crystal, space group, system, method, remark, result
HfSn2PtSe8, C2/m, -, MACE-MPA-0 (machine-learned potential), -, atomic volume 26.9 Å^3/atom
Sr2PbZrO6, Fm-3m, -, MACE-MPA-0 (machine-learned potential), -, lowest zone-centre optic mode frequency (negative when imaginary) -189.9 cm-1
InGaSe2, -, "two-dimensional structure, +0.8% uniaxial strain along the shortest lattice vector", PBEsol, doubtful, IP 5.85 eV
HfTa2NbC4, Pmm2, -, MS2, doubtful: it includes the strain energy of another functional's geometry, E_f -0.68 eV atom⁻¹
Ge2InSbTe5, Cm, +4.5% biaxial strain in the (100) plane, HSE06@PBE, -, computed energy gap 0.45 eV
GeP2Se4, I-4m2, -, PBE, doubtful, D(E) averaged from about 0.2 eV below to about 0.2 eV above EF 0.263 states/eV per atom
Co5Cu3, P-6m2, "biaxial ε∥ = +1.2%, (0001) plane", EAM (force field), -, atomic volume 11.6 Å^3/atom
BaSrNbTiO6, P4mm, "biaxial ε∥ = +1.2%, (001) plane", PBEsol, -, lattice strain perpendicular to the (001) planes -0.659 %
Hf3ZrO8, P-42m, "biaxial ε∥ = -2.4%, (001) plane", PET-MAD-S 1.6+D3(BJ) (machine-learned potential), -, E_strain 25.03 meV per atom; mean in-plane stress (negative in compression) -15.61 GPa
La2WO6, P212121, under uniaxial strain of -1% in the [010] direction, PBE0@PBE, -, computed energy gap 5.88 eV
GeSi2, I-4m2, -, PBEsol, -, atomic volume 21.0 Å^3/atom
SrZnNF, P4/nmm, -, HSE06@PBE, -, computed Eg (direct) 2.549 eV